Calculated properties

Compound  Symmetry  System  Functional  Result
ilmenite-type MgSnO3  R-3  tantalum on the tin site, substitution level 1/8  PBEsol  lattice parameter a 5.299 angstrom; lattice parameter c 14.10 angstrom; average distance from the dopant site to its 6 nearest neighbors 2.014 angstrom; relative change in volume per atom 0.731 %
NbSi3C4  R3m  -  r2SCAN+rVV10  density of states N(E) averaged over approximately E_F ± 0.2 eV 0.348 states/eV per atom